Simulation summary

1. Cd4S3Se (R3m): r2SCAN+rVV10 and r2SCAN wavenumber of the most intense Raman band 232 1/cm, integrated intensity of the strongest Raman line as a percentage of the total 36, Raman efficiency (strongest line) 98 ×10⁻⁹ per cm per sr, total Raman scattering efficiency 270 ×10⁻⁹ per cm per sr, orientationally averaged clamped-ion permittivity 5.76